compound; space group; system; method; remark; result
La2Cu2O5(010); Pbam; -; r²SCAN; on (010), next to Cu and O; energy of H2's fragments side by side in r2SCAN -0.02 eV
Ga3O3N; R-3m; -; r²SCAN; -; "density 6.28 g/cm³; energy above competing phases 49 meV/atom; cohesive energy 4.75 eV/atom"
Cu2GeSe2S; Cc; (010) surface; r²SCAN; -; surface energy 0.41 J/m²
delafossite AgScO2; -; -; r²SCAN; -; net magnetic moment 0.00 μB per atom